Computed values

We ran PBEsol on HSE06 geometries on a pair made of zirconium-site germanium and zirconium-site silicon in monoclinic ZrO2 (P2_1/c) (charge +1, spin 1/2, about C1 symmetry, nucleus: Zr with 7 O at 2.04 to 2.27 Å, 2.25 Å from the atom with the most spin) (remark: the isotropic part lacks core polarization) and found that its Zr-91 spin-dipolar hyperfine constant A_dip (A∥ = A_iso + 2A_dip) is 0.22 MHz.

When a pair made of zirconium-site aluminum and hafnium-site titanium in Hf1 O4 Zr1 (Pc) (polar orthorhombic phase, Hf and Zr in alternate (001) planes, charge 0, spin 1/2, about C1 symmetry, nucleus: Zr with 7 O at 2.03 to 2.46 Å, 2.46 Å from the atom with the most spin) is calculated with HSE06 (remark: a lower, rearranged state exists; the isotropic part lacks core polarization), the Zr-91 spin-dipolar hyperfine constant A_dip (A∥ = A_iso + 2A_dip) is -0.20 MHz.